Simulation summary

KHoMo₂O₈ in Pbcn, #60 was studied in r²SCAN, where its average Bader volume of K equals 20.6 Å^3, its average Bader volume of Ho equals 12.5 Å^3, its average Bader volume of Mo equals 9.9 Å^3 and its average Bader volume of O equals 15.7 Å^3. Y₃NS₂ in Immm, #71 was studied in r²SCAN, where its average Bader volume of Y equals 14.7 Å^3, its average Bader volume of N equals 18.3 Å^3 and its average Bader volume of S equals 25.6 Å^3. Within r2SCAN+rVV10, C₁₂H₁₄Cu₃N₁₆O₆ in P-1, #2 is found to have an average Bader volume of Cu of 10.8 Å^3, an average Bader volume of C of 8.1 Å^3, an average Bader volume of O of 17.2 Å^3, an average Bader volume of N of 13.9 Å^3 and an average Bader volume of H of 5.0 Å^3. CaNiGe₃ in I4mm, #107 was studied in r²SCAN, where its average Bader volume of Ca equals 13.7 Å^3, its average Bader volume of Ni equals 15.4 Å^3 and its average Bader volume of Ge equals 20.4 Å^3. Within r²SCAN, YScZn₃ in C2/m, #12 is found to have an average Bader volume of Y of 17.8 Å^3, an average Bader volume of Sc of 12.5 Å^3 and an average Bader volume of Zn of 22.5 Å^3. Within r²SCAN, Ag3PdF8 in C222 is found to have an average Bader volume of Ag of 19.7 Å^3, an average Bader volume of Pd of 10.5 Å^3 and an average Bader volume of F of 15.0 Å^3. C₁₁H₁₀N₂O₄ in P-1, #2 was studied in r2SCAN+rVV10, where its average Bader volume of C equals 9.5 Å^3, its average Bader volume of H equals 5.0 Å^3, its average Bader volume of O equals 17.7 Å^3 and its average Bader volume of N equals 13.9 Å^3. CoPd₂Al₃ in P4/mmm, #123 was studied in r²SCAN, where its average Bader volume of Co equals 18.6 Å^3, its average Bader volume of Pd equals 21.3 Å^3 and its average Bader volume of Al equals 6.3 Å^3.